Simulation summary

Calculations on rhombohedral Y3Mn2Sb3O14(10-14) surface (R-3m) (terminated by half a plane of O over 2 O and YMn2Sb, from the bulk band edges) with HSE06 yield a VBM depth below vacuum of 5.56 eV.
With r²SCAN with HSE06 band edges, we obtain for F on the O site (F_O) in rhombohedral SrAl2Sb2O7 (R32) (3b position, fractional coordinates 0, 0, 0.5, optimal growth conditions for forming the defect) (remark: further charges may be stable) a formation energy in the +1 charge state with the Fermi level at the valence band maximum of -1.10 eV.